At the PBE+D3(BJ) level, W₂MoReS₈ [P3m1, trigonal] (ε_[112̄0] = +1.2%, uniaxial) shows an average Poisson strain of -0.202 %.
According to DFT-PBE, GaBP2 [P3m1] (-2% uniaxial strain along [0001]) has an average Poisson strain of 0.304 %.
According to DFT-PBE, TiSiC₂ [P6₃mc, hexagonal] (ε_[11̄00] = -1.5%, uniaxial) has an average Poisson strain of 0.427 %.
At the DFT-PBEsol level, CuMgSe₂ [R3m, rhombohedral] (ε_[0001] = +2%, uniaxial) shows an average Poisson strain of -0.726 %.
At the DFT-PBEsol level, PdNiSi₂ [P2₁, monoclinic] (ε_[001] = -1.5%, uniaxial) (remark: doubtful) shows an average Poisson strain of 0.592 %.
At the DFT-PBEsol level, W₂MoN₃ [P6̄m2, hexagonal] (ε_[11̄00] = -1%, uniaxial) shows an average Poisson strain of 0.244 %.
According to r2SCAN+D3(BJ), Sr2CuO2Br2 [I4/mmm] (+0.75% uniaxial strain along [001]) has an average Poisson strain of -0.087 %.
At the DFT-PBEsol level, Ni₄Bi₃Sb [P6̄m2, hexagonal] (ε_[11̄00] = -3%, uniaxial) shows an average Poisson strain of 1.098 %.
At the DFT-r2SCAN level, Sn₃Si [P4̄m2, tetragonal] (ε_[110] = +0.8%, uniaxial) shows an average Poisson strain of -0.258 %.
According to DFT-PBEsol, Na₂Nb₃S₆ [R32, rhombohedral] (ε_[0001] = +1%, uniaxial) has an average Poisson strain of -0.147 %.
According to rev-vdW-DF2, Ti₂WMoTe₈ [P6̄m2, hexagonal] (ε_[11̄00] = +0.8%, uniaxial) has an average Poisson strain of -0.186 %.
At the DFT-PBEsol level, InGa₂N₃ [I4̄m2, tetragonal] (ε_[001] = +2%, uniaxial) shows an average Poisson strain of -0.726 %.
At the DFT-PBE level, W₆ZnSiSe₆ [P6̄, hexagonal] (ε_[0001] = +1.5%, uniaxial) shows an average Poisson strain of -0.463 %.
At the DFT-PBEsol level, CuGaCr₂Se₆ [R3, rhombohedral] (ε_[0001] = +1%, uniaxial) shows an average Poisson strain of -0.156 %.
According to DFT-PBE, GeSi₃C₃Sn [P3m1, trigonal] (ε_[112̄0] = +0.8%, uniaxial) has an average Poisson strain of -0.155 %.
According to DFT-PBEsol, InGa₂P₃ [P3m1, trigonal] (ε_[0001] = -1%, uniaxial) has an average Poisson strain of 0.220 %.
According to DFT-PBE, Sn2SeTe [R-3m] (+3% uniaxial strain along [1-100]) has an average Poisson strain of -0.892 %.
At the DFT (LDA) level, Al₂PAs [P3m1, trigonal] (ε_[112̄0] = +1%, uniaxial) shows an average Poisson strain of -0.265 %.
At the DFT-PBE level, gamma-TiCu [P4/nmm, tetragonal] (ε_[001] = -1%, uniaxial) shows an average Poisson strain of 0.371 %.
According to DFT (LDA), MgZnCu [Imma, orthorhombic] (ε_[100] = +1.2%, uniaxial) (remark: doubtful) has an average Poisson strain of -0.232 %.
At the DFT-PBE level, Ga3AlN4 [P3m1] (+2% uniaxial strain along [0001]) shows an average Poisson strain of -0.334 %.
At the rev-vdW-DF2 level, CrS₂ [P3̄m1, trigonal] (ε_[11̄00] = +1.2%, uniaxial) shows an average Poisson strain of -0.354 %.
According to DFT-PBE, Rb₃K₃Au₂O₂ [P4̄m2, tetragonal] (ε_[110] = -1.2%, uniaxial) has an average Poisson strain of 0.329 %.
At the DFT-PBE level, n = 2 Ruddlesden–Popper Sr₃Ti₂O₇ (ε_[110] = -1.6%, uniaxial) shows an average Poisson strain of 0.398 %.
At the DFT-PBE level, LiMg6GaO8 [P4/mmm] (+2% uniaxial strain along [110]) shows an average Poisson strain of -0.346 %.
At the DFT-PBEsol level, HfZrO₄ [I4₁/a, tetragonal] (ε_[001] = -2.4%, uniaxial) shows an average Poisson strain of 0.282 %.
At the DFT-PBEsol level, FeB2 [P6/mmm] (-1.2% uniaxial strain along [0001]) shows an average Poisson strain of 0.339 %.
At the DFT-PBE level, MgAu2Al [P63/mmc] (-1% uniaxial strain along [0001]) shows an average Poisson strain of 0.204 %.
At the DFT-PBEsol level, CrTiN₂ [P4/mmm, tetragonal] (ε_[001] = +3.6%, uniaxial) shows an average Poisson strain of -0.540 %.
According to DFT-PBE, γ-WO₃ (ε_[001] = +1.6%, uniaxial) (remark: doubtful: the cells may differ in a second way, such as a distortion that only some of them made, so their differences needn't come from the stated change) has an average Poisson strain of -0.631 %.
According to PBE+D3(BJ), Al₄TeSeS₂ [P3m1, trigonal] (ε_[11̄00] = -0.75%, uniaxial) has an average Poisson strain of 0.170 %.
At the DFT-PBE level, Zn2SeTe [P3m1] (+3% uniaxial strain along [0001]) shows an average Poisson strain of -0.619 %.